First-principles data

With rev-vdW-DF2, we obtain for CH2CHCCH adsorbed on Si/Ti-terminated C54-TiSi2(131) (axes a < b < c) a shortest bond from adsorbate C to surface Si of 1.89 Å, a shortest bond from adsorbate C to surface Ti of 2.12 Å, a longest C-H bond length within the adsorbate of 1.13 Å and a longest C-C bond length within the adsorbate of 1.49 Å.

Calculations on adsorbed CH$_{3}$NCH$_{2}$ on Si-terminated Mo$_{3}$Si(110) carrying 14.8 pre-adsorbed N per nm² (slab cell with a surface area of 1.35 nm²) with rev-vdW-DF2 (remark: the surface itself rearranges; the layer rearranges into a lower form than its reference; the layer has a lower arrangement that the search missed; may include a further rebuilding of the surface) yield a shortest bond from adsorbate C to surface Si of 1.91 Å, a shortest bond from adsorbate N to surface Si of 1.71 Å, a longest C-H bond length within the adsorbate of 1.11 Å and a longest C-N bond length within the adsorbate of 1.47 Å.

With rev-vdW-DF2, we obtain for CH3CHCH2 adsorbed on Si-terminated CoSi2(111) precovered with 16.1 Si per nm² (1.12 nm² cell) a shortest bond from adsorbate C to surface Si of 1.95 Å, a C-H bond length within the adsorbate of 1.10 Å and a longest C-C bond length within the adsorbate of 1.56 Å.